Computed values

clean Co(0001), surface Co atom (bonded to 9 Co, and to Cl of the adsorbate; 0.1 Å above the adsorbate-free surface's top heavy atom; one of 6 alike) beside reacted AlMeCl2 (split into CH3Al (on Co) and 2 × Cl (on Co)), coverage 1.19 per nm²
functional: RPBE ΔSCF on r2SCAN+rVV10 geometries
remark: its lab check passed, but had no case like this; its calibration, in a metal, may not carry over; other products may be lower; about the mean of a spin-split line
Co 2p3/2 binding energy (referenced to the Fermi level, calibrated to one measured line): 778.09 eV